Simulation summary

formula, symmetry, functional, calculated Eg^dir [eV]
WSiO4, #63, r2SCAN+U, 1.59